Compound, Symmetry, Method, Remark, Magnetic moment per atom [μ_B/atom]
GaPt2Fe3, Cmmm, r2SCAN+rVV10, -, 1.51
BaPt2, P4332, GGA-PBE, -, 0.00
RuLaBr, P-3m1, r2SCAN+rVV10, the magnetic order is undecided, 0.14
BeRh2Ti, Fm-3m, r²SCAN, -, 0.00
Re2CaO8, P4/nnc, HSE, -, 0.00
Cs2AgSbCl6 double perovskite, Fm-3m, r2SCAN+rVV10, -, 0.00
BiI2O6Cl, P3, r²SCAN, -, 0.00
W2NaO6, P4/mmm, r²SCAN, -, 0.00
BaSbO2Cl, Cmcm, r²SCAN, -, 0.00
matlockite-type BaIF, -, rev-vdW-DF2, -, 0.00
Mg8SiTe, P4mm, r²SCAN, -, 0.00
Re2UB2C, Immm, r²SCAN, -, 0.00